{"formula": "(10-10) face of AlN whose topmost Al atoms each carry one OH and whose topmost N atoms each carry one H", "case": "band of the bend of NH bonded to three Al (the higher in wavenumber of 2 such; one mode per cell) at the reacting site before the step O-H* + HfCl4 → O-HfCl3* + HCl, slab model with a cell area of 0.9 nm²", "xc": "r²SCAN+rVV10", "harmonic frequency [cm^-1]": 986, "harmonic wavenumber with deuterium substituted for hydrogen [cm^-1]": 762}
{"formula": "CuAu-type In0.5Ga0.5As", "case": "substitutional silicon on the indium site neighboring an indium vacancy, In and Ga in alternate (001) planes (the real alloy is mostly random), charge -1, Cs symmetry, local vibrational mode: the 3rd highest of 3", "xc": "PBEsol at r²SCAN's lattice", "vibrational wavenumber in the harmonic approximation using a cell with 64 sites and a single k point [cm^-1]": 339}
{"formula": "4H-SiC", "sg": "P63mc", "case": "B on Si's site next to B on Si's site, 4H polytype, charge -1, C1 symmetry, local vibrational mode: the 5th highest of 5, mostly of atoms other than the defect's B and B, in a phonon gap", "xc": "r2SCAN", "remark": "its lab check passed, but had no case like this", "harmonic vibrational frequency [cm^-1]": 652, "harmonic frequency with both ¹¹B atoms of the defect replaced by ¹⁰B [cm^-1]": 655, "harmonic LVM frequency ω with ¹³C instead of ¹²C at one C neighbor 1.81 Å from the defect B atom [cm^-1]": 646}
{"formula": "2H-WSe2", "case": "substitutional nitrogen on the selenium site neighboring substitutional nitrogen on the selenium site, 2H polytype, at the measured lattice, charge 0, Cs symmetry, local vibrational mode: the 3rd highest of 8, shared by the defect's N and N", "xc": "r2SCAN", "harmonic vibrational frequency [cm^-1]": 591, "ω_harm (¹⁴N → ¹⁵N at both defect N sites) [cm^-1]": 572}
{"formula": "hydroxylated α-cristobalite SiO2(101) (single silanols, 4.9 OH/nm²)", "case": "band of the Si-O stretch of OH bonded to Hf and Si (one mode per cell) at the reacting site before the step O-HfCl3* + Me2NNH2 → O-HfCl2(NHNMe2)* + HCl (earlier: HfCl4 binds at O-H and loses Cl as HCl), slab model with a cell area of 1.6 nm²", "xc": "rev-vdW-DF2", "remark": "such values missed their lab check in r2SCAN+rVV10; less sure, as it couples to atoms that were held", "harmonic frequency [cm^-1]": 799}
{"formula": "hexagonal La2O3", "sg": "P-3m1, no. 164", "case": "substitutional nitrogen on the oxygen site neighboring substitutional silicon on the lanthanum site, charge +3, at a 4-fold site of O, C1 symmetry, local vibrational mode: the highest of 5, mainly a stretch of O-N", "xc": "HSE06 at r²SCAN's lattice", "remark": "its lab check passed, but had no case like this", "harmonic vibrational frequency [cm^-1]": 1174}
{"formula": "wurtzite ZnO", "sg": "P6_3mc, no. 186", "case": "substitutional aluminum on the zinc site neighboring substitutional tin on the zinc site, charge +1, Cs symmetry, local vibrational mode: the highest of 7, mainly a stretch of O-Al", "xc": "PBEsol at r²SCAN's lattice", "remark": "its lab check passed, but had no case like this; the structure may be metastable in r2SCAN", "harmonic vibrational frequency [cm^-1]": 655}
{"formula": "clean Mo(110)", "case": "band of the in-plane vibration of H bonded to three Mo (mixed with the up-and-down vibration of H bonded to three Mo; 2 modes per cell) at the reacting site after the step BH3 → BH2* + H*, slab model with a cell area of 1.1 nm²", "xc": "r²SCAN+rVV10", "remark": "such values missed their lab check in r2SCAN+rVV10; the product may have lower forms", "intensity-weighted mean harmonic frequency [cm^-1]": 801, "harmonic wavenumber with deuterium substituted for hydrogen [cm^-1]": 567}
{"formula": "TiN(111) with a full next-N-site layer of O, one in three of them bearing H", "case": "band of the symmetric C-H stretch of CH3 bonded to Si (3 modes per cell) at the reacting site after the step O-H* + SiMe3(NMe2) → O-SiMe3* + HNMe2, slab model with a cell area of 0.9 nm²", "xc": "PBEsol", "remark": "such values missed their lab check in r2SCAN+rVV10; an idealized termination; the product may have lower forms", "intensity-weighted mean harmonic frequency [cm^-1]": 2950}
{"formula": "HfO2", "sg": "Pca2_1, no. 29", "case": "substitutional zirconium on the hafnium site neighboring hydrogen in an interstitial position, charge +1, C1 symmetry, local vibrational mode: the highest of 3, mainly a stretch of O-H", "xc": "r2SCAN", "harmonic vibrational frequency [cm^-1]": 3567, "harmonic frequency with the defect's H replaced by D [cm^-1]": 2593, "harmonic wavenumber after ¹⁶O → ¹⁸O isotopic substitution of one oxygen atom 0.97 Å from the defect's hydrogen [cm^-1]": 3555}
{"formula": "Ge(001)-2×1 surface without adsorbates", "case": "band of the Si-H stretch of SiH2 bonded to C and Ge (2 modes per cell) at the reacting site after the step SiH3CH3(g) → SiH2CH3* + H* (at the two atoms of one dimer (bare Ge and bare Ge)), slab model with a cell area of 2.6 nm²", "xc": "rev-vdW-DF2", "remark": "the product may have lower forms", "intensity-weighted mean harmonic frequency [cm^-1]": 2111}
{"formula": "cubic ZnS", "case": "zinc vacancy neighboring hydrogen in an interstitial position, charge -1, C3v symmetry, local vibrational mode: the 3rd highest of 3, mostly of atoms other than the defect's H, 2-fold degenerate, in a phonon gap", "xc": "RPBE at r²SCAN's lattice", "remark": "its lab check passed, but had no case like this", "vibrational wavenumber in the harmonic approximation using a cell with 64 sites and a single k point [cm^-1]": 260}
{"formula": "amorphous InGaZnO4 with 6.9 OH/nm²", "case": "band of the bend of OH bonded to two Zn (the lower in wavenumber of 2 such; one mode per cell) at the reacting site after the step O-H* + HfCl4 → O-HfCl3* + HCl, slab model with a cell area of 1.2 nm²", "xc": "rev-vdW-DF2", "remark": "such values missed their lab check in r2SCAN+rVV10; one small patch, and a learned potential made the glass; the product may have lower forms", "harmonic frequency [cm^-1]": 568}
{"formula": "a-Si3N4 with NH2 and NH surface densities of 4.3 and 4.3 nm⁻²", "case": "band of the Si-N stretch of NH2 bonded to Si (2 modes per cell) at the reacting site after the step N-H* + Hf(NMe2)4 → N-Hf(NMe2)3* + HNMe2, slab model with a cell area of 1.2 nm²", "xc": "PBEsol", "remark": "such values missed their lab check in r2SCAN+rVV10; one small patch, and a learned potential made the glass; the product may have lower forms", "intensity-weighted mean harmonic frequency [cm^-1]": 801}
{"formula": "wurtzite GaN", "sg": "P63mc", "case": "S on N's site next to Zn on Ga's site, charge 0, Cs symmetry, local vibrational mode: the 3rd highest of 3, in a phonon gap", "xc": "r2SCAN", "remark": "its lab check passed, but had no case like this", "harmonic vibrational frequency [cm^-1]": 382, "harmonic vibrational wavenumber after ³²S → ³⁴S isotopic substitution at the S atom of the defect [cm^-1]": 374}
{"formula": "Si-I", "case": "substitutional sulfur impurity neighboring nitrogen in an interstitial position, charge 0, Cs symmetry, local vibrational mode: the highest of 3", "xc": "PBEsol at r²SCAN's lattice", "remark": "may depend on the cell's size and k-points", "harmonic vibrational frequency [cm^-1]": 1013}